{"compound": "Sn_In defect near the interface between amorphous Al2O3 and the amorphous In3GaZn2O8 beneath it", "system": "2.4 Å into the amorphous In3GaZn2O8 from interface 1, at a site bonded to 5 O, Fermi level at the VBM of amorphous In3GaZn2O8, against grey Sn and tetragonal In", "method": "HSE", "remark": "one site in one model; a hybrid's energy for a metal is a doubtful reference; not checked against measurements", "ΔEf, charge state +1 [eV]": -2.25}
{"compound": "F interstitial in amorphous In-Zn-O (In:Zn = 1:3)", "system": "mean over 3 sites with 2 Zn around the defect's anion, Fermi level at the conduction band minimum, against ½F2", "method": "HSE", "remark": "a learned potential made the glass; not checked against measurements", "ΔEf (charge -1) [eV]": -2.64}
{"compound": "substitutional nitrogen impurity (N_O) in an amorphous oxide of In and Zn in the atomic ratio 1:2", "system": "O site with Zn, In, In, Zn neighbours at 1.94, 2.17, 2.17, 2.32 Å in the undoped host, at EF = CBM, vs ½N2 and ½O2", "method": "HSE06 (relaxed in HSE06)", "remark": "a learned potential made the glass; not checked against measurements, and a related check on crystals missed; one site in one model; includes a lasting rearrangement of the glass", "ΔEf (charge +1) [eV]": 5.66, "ΔEf (charge -1) [eV]": 4.31}
{"compound": "interstitial O near the interfaces of the Hf0.5Zr0.5O2/SiO2/Si(001) structure", "system": "0.1 Å into the Si from interface 4, the lower (001) face of Si against SiO2, bonded to 2 Si at charge 0, bonded to 2 Si at charge -2, Fermi level at the VBM of Si, against O2 molecules", "method": "HSE", "remark": "one site in one model; the defect moves or rebonds away from this site; not converged with the cell's size; not checked against measurements", "ΔEf, charge state -1 [eV]": -2.03}
{"compound": "substitutional fluorine impurity (F_O) in an amorphous oxide of In and Zn in the atomic ratio 5:1", "system": "on O site, pre-defect bond distances 2.07 Å to Zn and 2.16/2.19/2.33 Å to In, EC − EF = 0, w.r.t. ½F2 and ½O2", "method": "HSE06 (relaxed in HSE06)", "remark": "a learned potential made the glass; not checked against measurements; one site in one model; includes a lasting rearrangement of the glass", "ΔEf (charge +1) [eV]": -1.57}
{"compound": "atomic H adsorbed on Si-terminated Mo3Si(110) precovered with 8.9 F per nm²", "system": "1.35 nm² cell", "method": "optB88-vdW//rev-vdW-DF2", "remark": "the same calculation in rev-vdW-DF2 missed its lab check on clean surfaces; the surface itself rearranges", "E_form (ref. H2(g)) [eV]": -0.24, "E_ads − E_ads(clean surface), positive if weaker [eV]": -0.21}
{"compound": "H adsorbed on the Mo(110) surface with 2.3 preadsorbed EtCp ligands per nm²", "system": "in-plane cell area 1.75 nm²", "method": "RPBE//rev-vdW-DF2", "remark": "the same calculation in rev-vdW-DF2 missed its lab check on clean surfaces", "E_form (ref. H2(g)) [eV]": -0.39}
{"compound": "SiH2CH3 on Pt(111)", "method": "rev-vdW-DF2", "remark": "this method missed its lab check", "reaction energy to form it from the gases CH4, SiH4 and H2 [eV]": -1.14}
{"compound": "Mo(CH3C(CH2)(CH3)N)((CH3)3CN)(N(CH3)2)2 adsorbed on Mo/Si-terminated tetragonal MoSi2(110)", "method": "RPBE//rev-vdW-DF2", "remark": "the same calculation in rev-vdW-DF2 missed its lab check", "E_f (vs. Mo(s), CH4(g), NH3(g), H2(g)) [eV]": 14.00}
{"compound": "interstitial-type O defect near the boundary of non-crystalline ZrO2 on non-crystalline Al2O3", "system": "2.7 Å deep in amorphous ZrO2 measured from interface 1, +2 state with 1 Al and 1 O neighbours, -2 state with 3 Al neighbours, EF = E_VBM of a-ZrO2, relative to free O2 molecules", "method": "HSE", "remark": "one site in one model; includes a wider rearrangement of the stack; the defect moves or rebonds away from this site; its depth differs with its charge; not checked against measurements", "ΔEf, charge state +2 [eV]": -0.53, "ΔEf, charge state +1 [eV]": -0.12}
{"compound": "CF2C(O)CC(CF)O adsorbed on Al/Cu-terminated η2-CuAl (001) (b < c < a axis convention)", "method": "rev-vdW-DF2", "remark": "this method missed its lab check; some starts fell apart, so it may be short-lived", "formation energy (gas-phase reference states: H2O, CH4, HF, H2) [eV]": 8.62}
{"compound": "single O vacancy near where noncrystalline Al2O3 meets the (001) face of SnO", "system": "3.8 Å from interface 2 on the amorphous Al2O3 side, site bound to 3 Al, Fermi energy at the SnO valence band edge, chemical potential from molecular O2", "method": "r2SCAN+rVV10", "remark": "one site in one model; not checked against measurements", "ΔEf, charge state +1 [eV]": 7.44, "ΔEf, charge state 0 [eV]": 6.94}
{"compound": "interstitial H near the interface of SiO2 on Si0.5Ge0.5(001) strained to Si", "system": "1.1 Å into the amorphous SiO2 from interface 2, bonded to 2 Si at charge +1, bonded to 1 Si at charge -1, Fermi level at the VBM of Si0.5Ge0.5, against H2 molecules", "method": "r²SCAN", "remark": "one site in one model; its rebonding leaves an atom further out short of a bond; not checked against measurements", "ΔEf, charge state 0 [eV]": 1.00}
{"compound": "atomic Al adsorbed on Al/Rh-terminated RhAl(110) precovered with 15.8 Al per nm²", "system": "1.01 nm² cell", "method": "optB88-vdW//rev-vdW-DF2", "remark": "the same calculation in rev-vdW-DF2 missed its lab check on clean surfaces; the surface itself rearranges", "E_f vs. bulk Al [eV]": 0.44, "E_ads − E_ads(clean surface), positive if weaker [eV]": 1.08}
{"compound": "interstitial H atom near the interface of Al2O3 with In0.5Ga0.5As(110)", "system": "8.0 Å into the In0.5Ga0.5As from interface 2, the lower (110) face of In0.5Ga0.5As against Al2O3, bonded to 1 As at charge +1, bonded to 1 Ga at charge -1, Fermi level at the VBM of In0.5Ga0.5As, against H2 molecules", "method": "HISS", "remark": "one site in one model; its depth differs with its charge; not checked against measurements", "ΔEf, charge state +1 [eV]": 0.51, "ΔEf, charge state -1 [eV]": 2.22}
{"compound": "AlH(dmap) adsorbed on Al-terminated Ni2Al3(10-11)", "system": "dmap: 1-dimethylamino-2-propoxide", "method": "RPBE//rev-vdW-DF2", "remark": "the same calculation in rev-vdW-DF2 missed its lab check", "formation energy relative to Al(s), CH4(g), H2O(g), NH3(g) and H2(g) [eV]": 4.07}
{"compound": "missing O atom near the interface of amorphous La2O3 with amorphous HfO2", "system": "5.2 Å from interface 2 in a-HfO2, coordinated by 3 Hf, EF at the a-La2O3 VBM, chemical potential referenced to O2 molecules", "method": "HSE", "remark": "one site in one model; includes a wider rearrangement of the stack; not checked against measurements", "ΔEf, charge state +1 [eV]": 2.83}
{"compound": "Al(CH3)2 on iPr-amd-precovered Al/Ni-terminated NiAl(110) (1.2 iPr-amd/nm²)", "system": "1.64 nm² cell, iPr-amd: N,N'-diisopropylacetamidinate", "method": "rev-vdW-DF2", "remark": "this method missed its lab check on clean surfaces", "E_form (ref. Al(s), CH4(g), H2(g)) [eV]": 0.26}
{"compound": "O vacancy in the near-interface region of amorphous HfO2 on a single WSe2 layer", "system": "depth 2.5 Å in a-HfO2 from interface 1, 3-fold Hf-coordinated site, EF = EV(1L-WSe2), O2 molecule as reference", "method": "r2SCAN+rVV10", "remark": "one site in one model; not checked against measurements", "ΔEf, charge state +1 [eV]": 5.40, "ΔEf, charge state 0 [eV]": 6.75}
{"compound": "Me-amd adsorbed on Si-terminated NiSi2(111) precovered with 15.6 Si per nm²", "system": "1.15 nm² cell, Me-amd: N,N'-dimethylacetamidinate", "method": "optB88-vdW//rev-vdW-DF2", "remark": "the same calculation in rev-vdW-DF2 missed its lab check on clean surfaces; the surface itself rearranges; the layer rearranges into a lower form than its reference", "reaction energy to form it from the gases CH4, NH3 and H2 [eV]": 2.41}
{"compound": "In on Hf's site near the interface of amorphous HfO2 on amorphous InGaZnO4", "system": "0.4 Å into the amorphous HfO2 from interface 1, at a site bonded to 6 O, Fermi level at the VBM of amorphous InGaZnO4, against tetragonal In and hcp Hf", "method": "r²SCAN", "remark": "one site in one model; not converged with the cell's size; not checked against measurements", "ΔEf, charge state 0 [eV]": 7.36, "ΔEf, charge state -1 [eV]": 7.92}
{"compound": "atomic H adsorbed on Si-terminated MnP-type RhSi(011) (axes b < a < c) precovered with 8.2 I per nm²", "system": "1.58 nm² cell", "method": "RPBE//rev-vdW-DF2", "remark": "the same calculation in rev-vdW-DF2 missed its lab check on clean surfaces", "E_form (ref. H2(g)) [eV]": -0.02, "E_ads − E_ads(clean surface), positive if weaker [eV]": 0.20}
{"compound": "Hf(HCl)Cp(NH)Cl2 adsorbed on Hf/N-terminated HfN(100)", "method": "optB88-vdW//rev-vdW-DF2", "remark": "the same calculation in rev-vdW-DF2 missed its lab check; an adsorbate's ring lies on the surface, and has nearly left its metal; some starts fell apart, so it may be short-lived", "formation energy relative to Hf(s), CH4(g), HCl(g), NH3(g) and H2(g) [eV]": -3.14}
{"compound": "SiH3SiH2 adsorbed on Co/Si-terminated CoSi(100) precovered with 4.3 PF3 per nm²", "system": "1.17 nm² cell", "method": "optB88-vdW//rev-vdW-DF2", "remark": "the same calculation in rev-vdW-DF2 missed its lab check on clean surfaces", "formation energy w.r.t. SiH4(g) + H2(g) [eV]": -0.62, "E_ads − E_ads(clean surface), positive if weaker [eV]": 1.50}